Computed values

compound & space group & functional & remark & density of states within about 0.4 eV of the Fermi energy [states/eV per atom] \\
\hline
rock-salt InAs & Fm-3m & HISS & doubtful & 0.359 \\